{"compound": "HfTi2VO8", "space_group": "P2, no. 3", "method": "DFT-HSE06", "net magnetic moment [μB/atom]": 0.1}
{"compound": "MnZn3", "space_group": "P-6m2", "method": "revTPSS", "remark": "not the ground state", "net magnetic moment [μB/atom]": 0.7}
{"compound": "Mn4InFeO7", "space_group": "P63/mmc", "method": "DFT-r2SCAN", "net magnetic moment [μB/atom]": 0.0}
{"compound": "Eu2Os3Tl10", "space_group": "P4/mbm, no. 127", "method": "PBE+U", "net magnetic moment [μB/atom]": 0.9}
{"compound": "Na4NiV2O6", "space_group": "C2/m, no. 12", "method": "PBE+U", "net magnetic moment [μB/atom]": 0.0}
{"compound": "PdPtNi2", "space_group": "Pmm2, no. 25", "system": "using the FePtNi2 cell parameters", "method": "DFT-PBE", "net magnetic moment [μB/atom]": 0.6}
{"compound": "TiCo", "space_group": "Pm-3m, no. 221", "method": "LDA (VWN)", "net magnetic moment [μB/atom]": 0.0}
{"compound": "rubidium tetrafluoroferrate(III) (RbFeF4)", "space_group": "P4/mmm, no. 123", "system": "ε_biax = +1% in the (001) plane", "method": "DFT-r2SCAN", "net magnetic moment [μB/atom]": 0.0}
{"compound": "VFe3N", "space_group": "P4/mmm, no. 123", "system": "ε_biax = -1% in the (110) plane", "method": "DFT-PBEsol", "remark": "doubtful", "net magnetic moment [μB/atom]": 0.7}
{"compound": "La3TiAl2O9", "space_group": "P4/mmm, no. 123", "method": "DFT-r2SCAN", "net magnetic moment [μB/atom]": 0.1}
{"compound": "FeZnSSe", "space_group": "Cm", "system": "+0.8% biaxial strain in the (001) plane", "method": "DFT-PBE", "net magnetic moment [μB/atom]": 0.0}
{"compound": "vanadium ditelluride (VTe2)", "system": "free-standing 2D crystal", "method": "PW91", "remark": "doubtful", "net magnetic moment [μB/atom]": 0.3}